First-principles data

Calculations on trigonal VMgCaI₆ (space group P312, no. 149) (under biaxial strain of +1% in the (0001) plane) with MACE-MPA-0+D3(BJ) (machine-learned potential) yield an energy relative to the unstrained structure of 1.126 meV per atom and an average in-plane stress (tensile positive) of 0.492 GPa.

With PBEsol+SOC, we obtain for cubic InFeMn₂ (space group F4̄3m, no. 216) (remark: not the ground state) a N(E) within ~0.2 eV of EF of 1.406 states/eV per atom, a max. atomic spin moment ms of 3.322 Bohr magnetons and a largest single-atom μ_orb (magnitude) of 0.079 Bohr magnetons.

With DFT-PBEsol, we obtain for AgIn2AsS2 (space group I-4m2) a formation energy of -0.33 eV atom⁻¹.

Calculations on tetragonal GaKGeSe₄ (space group I4̄, no. 82) with PET-OMAD-S+D3(BJ) (machine-learned potential) yield a compression modulus of 20 GPa.